Simulation summary

bare Si0.5Ge0.5(100), with buckled dimers (p(2×2)), C atom (in C2H6N; bonded to 3 H and N; one of 2 alike) of reacted Sn(NMe2)4 (split into C6H18N3Sn (on Ge and Si) and C2H6N (on Si)), coverage 0.82 per nm² | PBEsol ΔSCF on r2SCAN+rVV10 geometries (remark: not checked against measurements; one random arrangement of the alloy; other products may be lower) | ΔBE(C 1s) relative to C bound to 3 H and N in TDMASn vapor -0.68 eV